## [TeCl(OH)3(H2O)2] in water, geometry: distorted octahedral, multiplicity: 1
ωB97M-V/SMD//B3LYP-D4 with no outer waters results
q_IAO(Te): 2.05 e
q_IAO(Cl ligand): -0.72 e
average IAO charge per water ligand: 0.06 e
average intrinsic atomic orbital (IAO) charge per OH ligand: -0.48 e
most positive H atomic charge (IAO): 0.421 e

## aqueous [TeO2(HO2)(OH)3]²⁻, octahedral, singlet, ligand bound by 1 O, protonated at O; ligand, in any protonation state: peroxide
ωB97M-V/SMD//B3LYP-D4 with no outer waters results
q_IAO(Te): 2.73 e
partial charge of the coordinated HO2 group in the intrinsic atomic orbital basis: -0.73 e
average intrinsic atomic orbital (IAO) charge per OH ligand: -0.56 e
average oxo ligand charge (IAO): -1.16 e
most positive H atomic charge (IAO): 0.395 e

## aqueous [TeO2(OH)]⁻ ion, trigonal-pyramidal geometry, singlet state
ωB97M-V/SMD//B3LYP-D4 with no outer waters results
q_IAO(Te): 1.95 e
average oxo ligand charge (IAO): -1.2 e
IAO partial charge of the OH ligand: -0.55 e
most positive H atomic charge (IAO): 0.388 e